Q: What does r2SCAN meta-GGA give for Pd substituting for Au (next to 5 Au, 1 Cu and 5 In) in Au6CuIn3 in R-3 (1 in 24)?
A: The lattice constant a is 11.89 Å, the lattice constant c is 9.215 Å, the mean distance from the doped site to its 11 nearest neighbours is 2.883 Å and the change in volume per atom is -0.529 %.

Task: estimate the HSE06 hybrid DFT result for a Cu dopant on a Pb site in Hf2PbBaO6 in Amm2 (substitution level 1/4).
Answer: lattice constant a 8.201 Å, lattice constant b 5.818 Å, lattice constant c 5.919 Å, mean distance from the doped site to its nearest neighbour 2.063 Å and change in volume per atom -2.381 %

Q: What does r2SCAN meta-GGA give for In4Au3Sb2 in Immm?
A: The lattice constant a is 4.689 Å, the lattice constant b is 4.726 Å, the lattice constant c is 20.05 Å, the density is 9.669 g/cm³, the mean distance to the nearest neighbour is 2.861 Å and the shortest distance between two atoms is 2.827 Å.

Q: What does r2SCAN meta-GGA give for GaFe3Ta2 in P63/mmc?
A: The lattice constant a is 4.836 Å and the lattice constant c is 8.033 Å.

Q: What does HSE06 hybrid DFT give for SnGeSi4 in I-4m2?
A: The lattice constant a is 3.995 Å, the lattice constant c is 17.05 Å, the density is 3.705 g/cm³, the mean distance to the nearest neighbour is 2.418 Å and the shortest distance between two atoms other than H is 2.383 Å.

Q: What does HSE06 hybrid DFT give for K2Pb2AsSb in P3m1?
A: The lattice constant a is 4.434 Å, the lattice constant c is 12.73 Å, the density is 5.283 g/cm³, the mean distance to the nearest neighbour is 3.072 Å and the shortest distance between two atoms is 2.866 Å.

Q: What does DFT (PBEsol) give for Ir6MnTi5 in Immm?
A: The lattice constant a is 4.082 Å, the lattice constant b is 6.946 Å and the lattice constant c is 12.11 Å.

Q: What does r2SCAN meta-GGA give for SnAg4La in F-43m?
A: The lattice constant a is 8.026 Å.

Task: estimate the r2SCAN meta-GGA result for an In dopant on a Ta site in double perovskite TaAlSr2O6 (substitution level 1/4).
Answer: lattice constant a 7.844 Å, mean distance from the doped site to its 6 nearest neighbours 2.105 Å and change in volume per atom 1.934 %

Task: estimate the r2SCAN meta-GGA result for a Cd dopant on a Ga site (next to 1 As and 3 Sb) in Ga2In4As3Sb3 in P1 (substitution level 1/6).
Answer: lattice constant a 4.369 Å, lattice constant b 8.794 Å, lattice constant c 9.802 Å, mean distance from the doped site to its 4 nearest neighbours 2.745 Å and change in volume per atom 0.425 %

Q: What does r2SCAN meta-GGA give for a Ta dopant on an Al site in rhombohedral AlLaO3 (substitution level 1/8)?
A: The lattice constant a is 5.454 Å, the lattice constant c is 13.12 Å, the mean distance from the doped site to its 6 nearest neighbours is 2.049 Å and the change in volume per atom is 3.311 %.

Task: estimate the r2SCAN meta-GGA result for a Cd dopant on a Pd site (next to 10 Pd and 4 Te) in Pd13Te3 in Fd-3m (substitution level 1/26).
Answer: lattice constant a 12.85 Å, mean distance from the doped site to its 14 nearest neighbours 2.985 Å and change in volume per atom 1.556 %

Task: estimate the r2SCAN meta-GGA result for Sr3CaZn2 in P4/mmm.
Answer: lattice constant a 3.928 Å, lattice constant c 13.89 Å, density 3.360 g/cm³, mean distance to the nearest neighbour 3.444 Å and shortest distance between two atoms 3.332 Å

Q: What does DFT (PBEsol) give for S substituting for O (5-fold site) in NaPrTiO4 in P4/nmm (12.5% S)?
A: The lattice constant a is 3.758 Å, the lattice constant c is 13.60 Å, the mean distance from the doped site to its nearest neighbour is 2.730 Å and the change in volume per atom is 8.068 %.

Task: estimate the DFT (PBEsol) result for Cu2Ag2Ru3 in P-1.
Answer: lattice constant a 2.696 Å, lattice constant b 4.626 Å, lattice constant c 8.178 Å, density 11.04 g/cm³, mean distance to the nearest neighbour 2.604 Å and mean distance from Ru to its 12 nearest neighbours 2.656 Å

Task: estimate the DFT (PBEsol) result for a Si dopant on a Ga site (site 2 of 3) in Ga4Pd3PtBa2 in C222 (substitution level 1/12).
Answer: lattice constant a 6.340 Å, lattice constant b 6.248 Å, lattice constant c 10.32 Å, mean distance from the doped site to its 4 nearest neighbours 2.482 Å and change in volume per atom -0.530 %

Q: What does DFT (PBEsol) give for substitutional Pt in body-centered tetragonal In (substitution level 1/32) (remark: doubtful: the k-mesh, or the interpolation on it, may be too coarse)?
A: The lattice constant a is 3.158 Å and the lattice constant c is 5.068 Å.

Q: What does DFT (PBEsol) give for a Fe dopant on a Mn site in Al2MnTi in P4/mmm (substitution level 1/8)?
A: The lattice constant a is 2.769 Å, the lattice constant c is 7.403 Å, the mean distance from the doped site to its 12 nearest neighbours is 2.630 Å and the change in volume per atom is -0.243 %.

Q: What does HSE06 hybrid DFT give for HCuOF in P21/c?
A: The lattice constant a is 5.084 Å, the lattice constant b is 6.430 Å and the lattice constant c is 5.333 Å.

Task: estimate the r2SCAN meta-GGA result for a Hf dopant on a Ta site in NiTa3 in Pm-3n (substitution level 1/24).
Answer: lattice constant a 5.073 Å, mean distance from the doped site to its 14 nearest neighbours 2.970 Å and change in volume per atom 0.504 %

Q: What does r2SCAN meta-GGA give for CoMo5Nb6 in C2/m?
A: The lattice constant a is 7.813 Å, the lattice constant b is 13.58 Å and the lattice constant c is 4.512 Å.

Task: estimate the r2SCAN meta-GGA result for N substituting for S (site 2 of 5) in CdZn7S5Se3 in P3m1 (1 in 15).
Answer: lattice constant a 3.879 Å, lattice constant c 25.72 Å, mean distance from the doped site to its 4 nearest neighbours 2.027 Å and change in volume per atom -2.197 %

Task: estimate the r2SCAN meta-GGA result for Cu4Ni3Hf2 in C2/m.
Answer: lattice constant a 4.735 Å, lattice constant b 8.168 Å, lattice constant c 6.287 Å, density 11.17 g/cm³, mean distance to the nearest neighbour 2.485 Å and β of the conventional cell 105.7 °

Q: What does r2SCAN meta-GGA give for Ag substituting for Pd (next to 12 Pd) in WPd4 in R-3m (1 in 28)?
A: The lattice constant a is 2.778 Å, the lattice constant c is 33.91 Å, the mean distance from the doped site to its 12 nearest neighbours is 2.803 Å and the change in volume per atom is 0.364 %.